| formula | symmetry | case | functional | result |
|---|---|---|---|---|
| Nb₂N₃ | Pnma | - | DFT (r2SCAN) | calculated VBM–CBM gap 0.00 eV |
| ordered IrGe₀.₅Si₀.₅P | Pm | - | hybrid DFT (HSE06) | mean atomic volume 15.3 Å³ per atom |
| LiMgCuGa | F4̄3m | - | DFT (r2SCAN) | magnetic moment per atom 0.00 μB per atom |
| Li₆Ag₃Sn | P4/mmm | - | DFT (r2SCAN) | B0 34 GPa |
| ordered Mg₀.₅Cd₀.₅Cl₂ | R3̄m | temperature: 300 | Boltzmann equation in r²SCAN+rVV10 | BTE-calculated mean phonon thermal conductivity κph at 300 K using the r²SCAN functional 3.50 W/m·K; lattice thermal conductivity along the least conductive direction at 300 K (dispersion-corrected r2SCAN) 0.63 W/m·K; ratio of κL in the most conductive direction to that in the least conductive at 300 K (Boltzmann transport, r²SCAN) 7.88; r2SCAN+vdW average phonon linewidth-to-frequency ratio at 300 K 3.5 %; wave-like tunneling fraction of the lattice thermal conductivity at 300 K from the Boltzmann transport equation with r2SCAN 4.73 % |
| Ti5HgB8 | P-6m2 | - | DFT (r2SCAN) | B0 211 GPa |
| ZnGe₄Te₅ | P3m1 | carriers: electrons | a thermal average over PBEsol's bands (fitted to HSE06's, with spin-orbit coupling) | electron conductivity mass m*c from the HSE06 band structure 0.232 m0 |
| CuIrO₂ | R3̄m | - | r²SCAN+U | B0 192 GPa |